Calculated properties

## H at an interstitial site in amorphous In-Y oxide (In:Y = 5:1 at. ratio)
DD-PBE0 results
remark: a learned potential made the glass; not checked against measurements
standard deviation σ of the site-resolved (+1/-1) charge-state transition levels (hydride centers only at charge -1): 0.26 eV